Task: estimate the r2SCAN+rVV10 result for a substrate-free HfO2 film 8 cation layers thick, cut parallel to the (-101) plane of the monoclinic P21/c crystal (H2O uptake: 4 per 35 Å² per face) (remark: not checked against measurements).
Answer: surface stress along the cell's 5.18 Å edge (positive if tensile) 0.56 N/m, surface stress perpendicular to the cell's 5.18 Å edge (positive if tensile) 1.48 N/m and magnitude of the shear surface stress along the cell's 5.18 Å edge 0.01 N/m